First-principles data

r²SCAN gives Sb solute at the Σ3 (111)[1-10] STGB in fcc Cu (most favorable segregation site, 1 solute per 0.66 nm²) a shortest Sb-Cu distance from the solute of 2.61 Å, a Bader charge of the Sb solute of 0.08 e and a Voronoi volume of the Sb solute of 12.7 Å³.